First-principles data

* Y2Ir2In (Immm): r2SCAN calculated energy gap 0.00 eV
* Na2SiO3 (No. 36): Boltzmann equation in r2SCAN coherence fraction κC/(κP + κC) at 300 K from r2SCAN BTE calculations 7.34 %, κph anisotropy ratio (max/min, 300 K, r2SCAN-BTE) 1.62, κ_lat along the lowest-conductivity axis (T = 300 K, BTE, r²SCAN) 4.62 W/m-K, r2SCAN BTE mode-averaged phonon linewidth normalized by frequency at 300 K 2.64 %, average lattice thermal conductivity at 300 K from the Boltzmann transport equation with r2SCAN 5.67 W/m-K
* InGeSe3 (No. 148), temperature: 300: derived from AMSET without the carriers' screening of phonons (r2SCAN's bands fitted to HSE06's, with spin-orbit coupling), and from the phonons' Boltzmann equation (r2SCAN+rVV10) maximum n-type thermoelectric figure of merit at 600 K (κL scaled from 300 K) 0.154
* (30-31)-oriented BaFe2Al9 surface (No. 191): r2SCAN E_surf 1.33 J m⁻²
* Ba2La2O5 (Pnma): HSE06 ΔHf -3.04 eV per atom
* Dy2InGe2 (No. 127): r2SCAN ρ 8.65 g/cc, energy above the lowest-energy combination of other phases 0 meV atom⁻¹, DOS at the Fermi level 0.45 per eV per atom
* CrP2O7 (P21), temperature: 300: Boltzmann equation in PET-OMat, on a structure that the potential relaxed and DFT didn't (remark: without scattering by spins) κL along b at 300 K (BTE, MLIP) 2.22 W/m-K, κL along c at 300 K (MLIP-BTE) 2.83 W/m-K
* Cu2NiTeO6 (No. 24): r2SCAN+U (remark: without scattering by spins) r2SCAN+U phonon thermal conductivity in the a direction at 300 K from Boltzmann transport theory 1.39 W/m-K, b-axis κL at 300 K from the phonon BTE with r2SCAN+U 1.31 W/m-K, c-axis lattice thermal conductivity at 300 K from the Boltzmann transport equation with r2SCAN+U 1.40 W/m-K, r2SCAN+U Boltzmann-transport lattice thermal conductivity κl along the highest-κ direction at 300 K 1.40 W/m-K, directionally averaged isotopically pure lattice thermal conductivity κ_lat at 300 K from the Boltzmann transport equation with r²SCAN+U 1.37 W/m-K
* CuZn2AlTe4 (No. 121): r2SCAN+rVV10 volume 27.6 Å³/atom
* ZnSiAsP (No. 9), carriers: electrons: PBEsol, with the gap widened to HSE06's ε∞ (scissor-corrected to the HSE06 gap) 10.2, static dielectric constant with the band gap corrected to the HSE06 value 11.9
* ZrGe (No. 63), spin-orbit: if heavy: r2SCAN ω_log (r2SCAN, with any SOC correction) 17.9 meV, product λ⟨ω²⟩ of EPC constant and mean square phonon frequency 106.4 meV²
* Li6Cd3In (No. 11): r2SCAN ρ 4.54 g/cc, energy above the lowest-energy combination of other phases 18 meV atom⁻¹, cohesive energy (E_coh) 1.76 eV per atom, DOS at the Fermi level 0.29 per eV per atom